BLYP run on trigonal PdPtSbBi in P3m1, trigonal, (112̄0) face, 6.3 Å thick film (remark: doubtful: it includes the strain energy of another functional's geometry) finished: surface energy = 0.47 J/m²
PBE run on tetragonal Ga₄AlN₅ in I4̄, tetragonal, (100) face, 7.1 Å thick film (remark: doubtful: it includes the strain energy of another functional's geometry) finished: surface energy = 3.30 J/m²
PBE run on face-centered cubic cadmium metal, (111) face, 12.6 Å thick film (remark: doubtful: it includes the strain energy of another functional's geometry) finished: surface energy = 0.19 J/m² [experiment: Cd (phase not stated): mean surface energy = 0.67 J/m² (573 K)]
r2SCAN run on lautite (CuAsS), (010) face, 7.7 Å thick film (remark: doubtful: it includes the strain energy of another functional's geometry) finished: surface energy = 0.49 J/m²
r²SCAN+rVV10 run on hexagonal tantalum mononitride (TaN) in P6₃/mmc, hexagonal, (101̄0) face, 5.0 Å thick film (remark: doubtful: it includes the strain energy of another functional's geometry) finished: surface energy = 2.57 J/m²
MACE-MPA-0 (machine-learned potential) run on pyrite-type platinum dibismuthide, (001) face, 6.7 Å thick film finished: surface energy = 0.45 J/m²
rev-vdW-DF2 run on Os in P63/mmc, (10-10) surface, 9.4 Å film (remark: doubtful: it includes the strain energy of another functional's geometry) finished: surface energy = 4.05 J/m²
r²SCAN+SOC run on Hf2TiCN2 in I4/mmm, (110) surface, 8.9 Å film (remark: doubtful: it includes the strain energy of another functional's geometry) finished: surface energy = 1.65 J/m²
PBEsol run on rhombohedral InGaS₃ in R3c, rhombohedral, (112̄0) face, 12.7 Å thick film finished: surface energy = 0.26 J/m²
r2SCAN run on cubic Ta₄InTe₄Se₄ in F4̄3m, cubic, (001) face, 11.2 Å thick film finished: surface energy = 0.21 J/m²
r2SCAN run on Heusler VMn2Al in Fm-3m, (110) surface, 6.1 Å film (remark: doubtful) finished: surface energy = 1.95 J/m²
PET-OMAD-S (machine-learned potential) run on bcc indium metal, (111) face, 7.7 Å thick film finished: surface energy = 0.46 J/m² [experiment: In (I4/mmm): mean surface energy = 0.674 J/m² (high temperature, near melting point)]
PW91 run on rhombohedral indium sulphide (In₂S₃) in R3̄c, rhombohedral, (101̄1) face, 5.5 Å thick film (remark: doubtful: it includes the strain energy of another functional's geometry) finished: surface energy = 0.28 J/m²
Tersoff (force field) run on rhombohedral carborundum (SiC) in R3̄m, rhombohedral, (112̄0) face, 9.3 Å thick film finished: surface energy = 2.30 J/m² [experiment: SiC (phase not stated): mean surface energy = 2.8 J/m² (ceramic)]
MACE-MPA-0+D3(BJ) (machine-learned potential) run on monoclinic ZrO2 in P21/c, (001) surface, 10.4 Å film finished: surface energy = 1.49 J/m² [experiment: ZrO2 (monoclinic, P21/c): mean surface energy = 2.9 J/m² (surface enthalpy, hydrated surface, averaged over facets, calorimetry on nanoparticles)]
PBEsol run on MgCd3ZnTe5 in R3m, (11-20) surface, 6.8 Å film finished: surface energy = 0.31 J/m²